Calculated properties

Within an estimate of the branch point (r²SCAN+rVV10), In$_{3}$AsP$_{2}$ (Cc) is found to have a height of the branch point above the valence-band top of 0.47 eV.

MgHgSn2P4 (I-4) was studied in an estimate of the branch point (r²SCAN), where its height of the branch point above the valence-band top equals 0.42 eV.

chalcopyrite magnesium silicon arsenide was studied in an estimate of the branch point (r²SCAN), where its height of the branch point above the valence-band top equals 0.56 eV.

BaCdPF (P4/nmm) was studied in an estimate of the branch point (r²SCAN+rVV10), where its height of the branch point above the valence-band top equals 0.07 eV.

Pb$_{5}$Te$_{4}$Se (I4/mmm) was studied in an estimate of the branch point (r²SCAN+rVV10), where its height of the branch point above the valence-band top equals 0.28 eV.

Within an estimate of the branch point (r²SCAN), Te2O5 (P21) is found to have a height of the branch point above the valence-band top of 2.21 eV.

Within an estimate of the branch point (r²SCAN+rVV10), GaGeSe (R-3m) is found to have a height of the branch point above the valence-band top of -0.14 eV.

Within an estimate of the branch point (r²SCAN), calcite-type gallium borate (R$\bar{3}$c) is found to have a height of the branch point above the valence-band top of 3.49 eV.

Within an estimate of the branch point (r²SCAN), BiGaO3 (Pcca) is found to have a height of the branch point above the valence-band top of 1.73 eV.

SrS3 (P-421m) was studied in an estimate of the branch point (r²SCAN), where its height of the branch point above the valence-band top equals 0.67 eV.

chalcopyrite zinc silicon arsenide (I$\bar{4}$2d) was studied in an estimate of the branch point (r²SCAN+rVV10), where its height of the branch point above the valence-band top equals 0.14 eV.

Ca$_{4}$N$_{2}$S (Pnma) was studied in an estimate of the branch point (r²SCAN+rVV10), where its height of the branch point above the valence-band top equals 1.27 eV.

Within an estimate of the branch point (r²SCAN+rVV10), BaCdAsF (P4/nmm) is found to have a height of the branch point above the valence-band top of -0.08 eV.

Within an estimate of the branch point (r²SCAN), orthorhombic Ba2SiO4 (Pnma) is found to have a height of the branch point above the valence-band top of 2.82 eV.

GeSi7 (R3m) was studied in an estimate of the branch point (r²SCAN), where its height of the branch point above the valence-band top equals -0.13 eV.

Within an estimate of the branch point (r²SCAN), zinc-blende cadmium sulphide is found to have a height of the branch point above the valence-band top of 1.51 eV.

Within an estimate of the branch point (r²SCAN), CdZn7Se8 (F-43m) is found to have a height of the branch point above the valence-band top of 1.25 eV.

Cd$_{3}$Te$_{2}$S (Cc) was studied in an estimate of the branch point (r²SCAN), where its height of the branch point above the valence-band top equals 0.99 eV.

Within an estimate of the branch point (r²SCAN+rVV10), Mg2ZnS3 (Cmc21) is found to have a height of the branch point above the valence-band top of 2.14 eV.

Within an estimate of the branch point (r²SCAN), GaSiO$_{3}$ (I4$_{1}$/a) is found to have a height of the branch point above the valence-band top of 2.28 eV.

GaGeO$_{3}$ (P2$_{1}$/c) was studied in an estimate of the branch point (r²SCAN), where its height of the branch point above the valence-band top equals 1.44 eV.

Within an estimate of the branch point (r²SCAN+rVV10), Zn2AsI (I-42d) is found to have a height of the branch point above the valence-band top of 0.92 eV.